First-principles data

[HSE06-D3(BJ) on r²SCAN+rVV10 geometries] a bilayer of H-WSeTe (Se-W-Te from the bottom) in AbA CbC stacking, sites lettered from the bottom, anions in capitals (remark: not checked against measurements; sensitive to the layer spacing, which this method didn't relax): energy relative to AbA BaB stacking = 52.49 meV per unit cell
[rev-vdW-DF2] a bilayer of H-MoSTe (S-Mo-Te from the bottom) in AbA AcA stacking, sites lettered from the bottom, anions in capitals (remark: not checked against measurements; rough, as the gap is nearly or fully closed; sensitive to the choice of valence shells): energy relative to AbA BaB stacking = 83.25 meV per unit cell, interlayer spacing between the facing atomic planes = 3.795 Å